Crystal	Case	Functional	Remark	Si–H bond length in charge state 0 [Å]	Harmonic ν(Si-H) at charge state 0 [cm^-1]	Si-H stretching-mode wavenumber including anharmonicity, charge state 0 [cm^-1]	Harmonic vibrational frequency of the Si-D stretch, charge 0 [cm^-1]	ν$_{anh}$(Si-D), charge 0 [cm^-1]
O vacancy with added H and NH2 near the interface of SiO2 on Si(001) (model 2)	d$_{int}$ = 0.8 Å (in Si, from interface #1)	r2SCAN	one site in one model; this method missed its lab check	1.514	2013	1932	1449	1406